DFT results

Calculations on the reaction CoCp(CO)2 → Co(C5H5)(CO)* + CO* (CoCp(CO)2 = dicarbonyl(cyclopentadienyl)cobalt) at a full inhibitor layer of acetic acid (bound by AcOH → C2H3O2* + ½ H2; 6.7 per nm²), less one molecule per cell, on clean (111) surface of copper (slab cell with a surface area of 1.48 nm²) with r2SCAN+rVV10 (remark: the inhibitors move aside, over an unknown barrier) yield a reacting Co-C distance at the transition state of 2.71 Å, a reacting Co-Cu distance at the transition state of 3.89 Å and a reacting C-Cu distance at the transition state of 2.88 Å.